Calculated properties

According to r2SCAN, Ag2AsCl5 (P-1) has a density of 3.71 g/cm³ and a cohesive energy of 2.57 eV/atom. According to r2SCAN, Ca12Ni2Pb3 (I4/mmm) has an energy of formation of -0.35 eV per atom.